First-principles data

Ru3Si (space group P4/mmm, tetragonal) / LDA (VWN) / density of states within about 0.2 eV of the Fermi energy: 0.645 states/eV per atom / average band velocity magnitude at E_F: 4.635 10⁵ m/s
CdGe2O5 (space group C2/c, monoclinic) / DFT-PBEsol (remark: doubtful) / harmonic average of the effective mass of holes over crystal directions: 3.181 m_0
CuMg2I6 (space group C2/m, monoclinic) / rVV10 / heat of formation: -1.0 eV/atom
GeSiC2 (space group R3m, rhombohedral), [1-100]–[0001] shear strain: +2.4% / DFT-r2SCAN / mean nearest-neighbour (NN) spacing: 1.771 Å / smallest first-neighbour distance of silicon: 1.924 Å / longest Si–neighbour distance in the first coordination sphere: 1.937 Å
Sn2GeSi (space group Pmm2, orthorhombic) / SevenNet-0 (machine-learned potential) (remark: doubtful: it relaxed to a cell whose proportions differ from the given one's by over 8%) / elastic Debye temperature θ_D: 179.7 K
CSi3 (space group P-6m2, hexagonal) / DFT-PBEsol (remark: without LO-TO splitting) / highest Γ-point phonon frequency: 746 1/cm
TlAsF6 (space group R-3, rhombohedral) / DFT-r2SCAN (remark: without LO-TO splitting) / highest Γ-point phonon frequency: 665 1/cm
Ta2MnVPt4 (space group Cmmm) / DFT-PBEsol / heat of formation: -0.6 eV/atom
CuNaC2 (space group P4/mmm, tetragonal), -1% strain applied along the [100] axis / MACE-MPA-0 (machine-learned potential) / strain-induced change in total energy: 0.229 meV atom⁻¹ / uniaxial stress σ (positive in tension): -0.410 GPa
PdAuAgIn (space group P42/mmc) / r2SCAN+SOC / density of states within about 0.2 eV of the Fermi energy: 0.345 states/eV per atom
Hg3SnSeTe3 (space group R3m, rhombohedral) / vdW-DF3-opt2 / density of states within about 0.2 eV of the Fermi energy: 0.347 states/eV per atom
K2TeBr4 (space group I4/mmm, tetragonal) / DFT-r2SCAN / wavenumber of the lowest-lying optical phonon at the Brillouin zone centre (negative if imaginary): 39.81 1/cm / average high-frequency dielectric constant: 3.384 / zero-frequency electronic refractive index (directional average): 1.840 / n_e − n_o: -0.375
KNO3 (space group R3m, rhombohedral), +1% (10-10) biaxial strain / DFT-PBEsol (remark: doubtful) / harmonic average of the effective mass of holes over crystal directions: 3.425 m_0
ZnLaAsO (space group R-3m, rhombohedral) / MACE-MPA-0 (machine-learned potential) / heat of formation: -1.9 eV/atom
NbAlSr2O6 (space group I4/m, tetragonal) / MACE-MPA-0 (machine-learned potential) / mean atomic volume: 12 Å3/atom
PdNiLaAs2 (space group I-4m2, tetragonal), +1.5% (110) biaxial strain / MACE-MPA-0 (machine-learned potential) / mean atomic volume: 19 Å3/atom